First-principles data

Formula & Symmetry & System & Functional & Remark & log10 of the vacancy concentration per host atom required to trap 50% of the I at 100 °C & log10 of the vacancy concentration per host atom required to trap 50% of the I at 400 °C & log10 of the vacancy concentration per host atom required to trap 50% of the I at 800 °C \\
\hline
titanium disilicide & Fddd, #70 & one I atom captured by the Ti monovacancy & DFT-r2SCAN & not checked against measurements; the small cell strains the interstitial, raising its energy & -33.4 & -18.9 & -12.2 \\
iridium oxide & P4_2/mnm, #136 & one I atom captured by the Ir monovacancy & DFT-r2SCAN & not checked against measurements; the small cell strains the interstitial, raising its energy & -115.2 & -63.9 & -40.1 \\